{"compound": "tetragonal In2AlMg", "space_group": "I-4m2, no. 119", "system": "(001) plane strained biaxially by +3%, remaining dimensions unchanged", "method": "DFT-r2SCAN", "remark": "doubtful", "energy relative to the unstrained cell [meV/atom]": 13.12}
{"compound": "orthorhombic Al4As3Sb", "space_group": "Pmm2, no. 25", "system": "+0.5% isotropic strain within the (001) plane", "method": "DFT-PBEsol", "energy relative to the unstrained cell [meV/atom]": 0.354, "mean in-plane stress, positive in tension [GPa]": 0.486}